{"formula": "W₂Ta₂S₇Te", "sg": "P1", "case": "neutral S vacancy (site 6 of 7), 24 atoms per supercell, pure elements as reference", "xc": "HSE06+D3(BJ)", "remark": "doubtful: it includes the strain energy of another functional's geometry", "E_f [eV]": 3.57}